Computed values

1. TlAm2F8 (C2/m): r2SCAN N(EF) including spin-orbit coupling 0.69 per eV per atom